Calculated properties

Within HSE06@PBE, the point defect V(O)[0] (site 3 of 4) in CO4Si (P21) (24-atom cell) is found to have a computed maximum bandgap in the neighbourhood of the Fermi energy of 7.156 eV and a computed gap between the highest occupied and lowest unoccupied levels of 7.156 eV.

The point defect V(In)[0] (site 5 of 7) in GaIn7S2Se6 (P1) (32-atom cell) was studied in rVV10, where its computed gap between the highest occupied and lowest unoccupied levels equals 0.000 eV.

Within r2SCAN meta-GGA, a (10-10)-oriented surface of Au-Zn compound AuZn5 (P-62m) (8.2 Å film) is found to have a surface formation energy of 1.0 J/m^2.

Within r2SCAN meta-GGA, Cr2Mo3N4Nb2W (I4mm) (remark: doubtful) is found to have a magnetization M of 0.3 μ_B/atom.

Sr2In7Ge (strontium indium germanide) (P-4m2) was studied in r2SCAN meta-GGA, where its unit-cell parameter a equals 4.960 Å and its lattice constant c equals 11.66 Å.

Within DFT-LDA, the Ta-Nb-W compound TaNbW2 (F-43m) is found to have a Poisson's ratio (Hill) of 0.349.

The point defect V(O)[0] (next to 2 Ti) in orthorhombic perovskite barium titanate (30-atom cell, from the pure elements) was studied in r2SCAN meta-GGA, where its energy of formation equals 6.0 eV.

Within SCAN+rVV10, CrB-type niobium monoboride (Cmcm) is found to have a density of electronic states g(E) within roughly 0.4 eV on either side of the Fermi level of 0.230 states/eV per atom.

The point defect P(O) in Cl2H2MnO (Pnma) (25% P) was studied in DSH (remark: doubtful: the moment doesn't fit the electron count, so bands are partly filled on this k-mesh), where its computed maximum bandgap in the neighbourhood of the Fermi energy equals 1.276 eV, its computed gap between the highest occupied and lowest unoccupied levels equals 0.000 eV, its total spin magnetic moment of the cell equals 19.67 Bohr magnetons and its maximum site-projected spin moment equals 4.681 Bohr magnetons.

A (110)-oriented surface of CaNbO4 (calcium niobium oxide) (P-1) (3.7 Å film) was studied in r2SCAN meta-GGA, where its CBM depth below vacuum equals 3.0 eV.

The point defect V(B)[0] (site 2 of 3) in trigonal Fe3B7O13Cl boracite (48-atom cell) was studied in r2SCAN meta-GGA, where its mean radial shift ⟨Δr⟩ of the defect's first neighbours (negative if inward) equals 0.263 Å and its maximum host-atom displacement equals 0.482 Å.

The point defect V(Mg)[0] (next to 2 Ag, 9 Mg and 3 Rh) in Mg-Rh-Ag compound Mg3RhAg (Cmcm) (30-atom cell, from the pure elements) was studied in HSE06 hybrid DFT (remark: doubtful: it includes the strain energy of another functional's geometry), where its energy of formation equals 1.7 eV.

A (10-10)-oriented surface of La-Ni-Ga compound LaNi2Ga (P63/mmc) (7.2 Å film) was studied in DFT (PBEsol), where its computed band gap equals 0.0 eV.

Cs2Se2SnTe2Zn (C2) was studied in PET-OMat-S (machine-learned potential), where its Hill shear modulus equals 6.69 GPa, its VRH Young's modulus equals 17.48 GPa, its highest Γ-point phonon frequency of the simulation cell equals 217.4 cm-1, its enthalpy of mixing ΔH_mix from the I-42m end members Cs2ZnSnTe4 and Cs2ZnSnSe4 equals 10.06 meV per atom, its Poisson's ratio (Hill) equals 0.307 and its longitudinal sound speed in the polycrystalline material equals 2.244 km s⁻¹.

Within HSE06 hybrid DFT, a (100)-oriented surface of Ag-Cu compound Ag3Cu4 (I4/mmm) (4.2 Å film) (remark: doubtful) is found to have a WF of 4.1 eV.

Within r2SCAN0, AgSeTeY (Cmm2) is found to have a computed maximum bandgap in the neighbourhood of the Fermi energy of 2.349 eV and a computed gap between the highest occupied and lowest unoccupied levels of 2.349 eV.

Within DFT (PBEsol), the point defect Ca(Co) in alpha-cobalt (P63/mmc) (1 in 36) is found to have a unit-cell parameter a of 2.479 Å, a lattice constant c of 4.017 Å, a mean dopant–neighbour distance over the 12 closest atoms of 2.587 Å and a relative change in volume per atom of 2.910 %.

Within r2SCAN+rVV10, an ultrathin sheet of CaMgP2Se6 (R3) (1 layer) is found to have a hole effective mass (harmonic mean over directions) of 0.817 m₀.

Within rVV10, a (100)-oriented surface of Ir-Rh-Zn compound IrRh2Zn (I-4m2) (7.6 Å film) is found to have a WF of 5.2 eV.

Within r2SCAN meta-GGA, a (010)-oriented surface of PdSnS (palladium tin sulfide) (Pca21) (12.2 Å film) (remark: doubtful: this method may have relaxed the cell to another structure than the given one) is found to have an ionization potential (IP) of 4.8 eV.

BaLiBiTe3 (P21/m) was studied in MACE-MPA-0 (machine-learned potential), where its ΔHf equals -1.0 eV/atom.

Within DFT (PBEsol), Ti2IrPdCu2Al2 (P-4m2) is found to have a density of electronic states g(E) within roughly 0.4 eV on either side of the Fermi level of 0.549 states/eV per atom.

Within PBEsol+DMFT, Fe7Al4Ge6 (iron aluminum germanide) (Im-3m) is found to have a max. long-lived d moment (PM state) of 1.048 Bohr magnetons and a largest instantaneous d-shell magnetic moment of 1.907 Bohr magnetons.

Within PET-MAD-S 1.6 (machine-learned potential), a (100)-oriented surface of GePt2Si2 (P21/m) (11.9 Å film) is found to have a surface formation energy of 1.1 J/m^2.